DFT results

When trigonal Cd2OBr2 (space group P3m1, trigonal) is calculated with r²SCAN+rVV10, the magnetic moment is 0.00 μB/atom.